Calculated properties

* bare amorphous Al2O3, reaction Al(acac)2* + Hacac(g) → Al(acac)3* + H* (on O) at a top Al atom (originally bonded to 3 O), 1.11 nm² cell: HSE06-D3(BJ)//r2SCAN+rVV10 (remark: not checked against measurements; a state may be metastable; crowded by its periodic images; one patch of a glass that a learned potential made) reaction energy of ligand uptake -1.12 eV
* surface-chlorinated monoclinic HfO2(-111) (Cl coverage: 9.2 atoms/nm²), reaction Hf* + Cl* + HBr(g) → HfBr* + HCl(g) at a top Hf atom (originally bonded to 4 O and 3 Cl), periodic surface cell, 1.31 nm² in area: RPBE//r2SCAN+rVV10 (remark: not checked against measurements; includes the strain of a crowded layer; may include a rearrangement of the surface) reaction energy of ligand uptake -1.79 eV
* clean (-111)-oriented slab of monoclinic ZrO2, reaction Zr(OCH3)* + CH3OH(g) → Zr(OCH3)2* + H* (on O) at a top Zr atom (originally bonded to 6 O), periodic surface cell, 1.33 nm² in area: ωB97M-V//r2SCAN+rVV10 (remark: not checked against measurements) reaction energy of ligand uptake -1.59 eV
* fluorinated wurtzite ZnO(10-10) with 11.9 F/nm², reaction Zn(SCH3)* + F* + CH3SH(g) → Zn(SCH3)2* + HF(g) at a top Zn atom (originally bonded to 4 F and 1 O), periodic surface cell, 1.34 nm² in area: r2SCAN+rVV10 (remark: not checked against measurements; the surface is metastable, as it has a lower form) reaction energy of ligand uptake -0.20 eV
* clean β-Ga2O3(010), reaction GaCl3* + pyridine(g) → GaCl3(py)* (py = pyridine) at a top Ga atom (originally bonded to 3 O), periodic surface cell, 1.37 nm² in area: RPBE//r2SCAN+rVV10 (remark: not checked against measurements; a state may be metastable; the surface is metastable, as it has a lower form) reaction energy of ligand uptake -0.16 eV
* (100) facet of HfF4, reaction Hf(HCOO)* + F* + HCOOH(g) → Hf(HCOO)2* + HF(g) at a top Hf atom (originally bonded to 6 F), periodic surface cell, 1.52 nm² in area: HSE06-D3(BJ)//r2SCAN+rVV10 (remark: not checked against measurements) reaction energy of ligand uptake -0.16 eV
* fluorinated bixbyite In2O3(111), F areal density 3.4 × 10¹⁴ cm⁻², reaction InCl2* + F* + HCl(g) → InCl3* + HF(g) at a top In atom (originally bonded to 3 O and 3 F), periodic surface cell, 1.78 nm² in area: rev-vdW-DF2//r2SCAN+rVV10 (remark: not checked against measurements; a state may be metastable) reaction energy of ligand uptake -0.28 eV
* HfF4(100) plus one HfF4 unit, reaction Hf* + F* + Hacac(g) → Hf(acac)* + HF(g) at the added Hf atom (originally bonded to 6 F), periodic surface cell, 1.52 nm² in area: r2SCAN+rVV10 (remark: not checked against measurements) reaction energy of ligand uptake -1.03 eV